1. gallium nitride (GaN), F_i-H_i pair, charge 0, Cs symmetry, local vibrational mode: the 4th highest of 8: DFT (r2SCAN) (remark: may lie within the host's longitudinal optical band) isotope shift of the harmonic wavenumber (¹⁵N in place of ¹⁴N at an N 1.01 Å from the defect's H) -14.4 cm-1
2. monoclinic gallium oxide, C_O-Ca_Ga pair, charge 0, at a 6-fold site of Ga and a 3-fold site of O, C1 symmetry, local vibrational mode: the only one, mainly a stretch of O-C: DFT (r2SCAN) (remark: its lab check passed, but had no case like this) isotope shift of the harmonic wavenumber (¹³C in place of ¹²C at the defect's C) -24.2 cm-1, isotope shift of the harmonic wavenumber (¹⁸O in place of ¹⁶O at an O 1.43 Å from the defect's C) -18.6 cm-1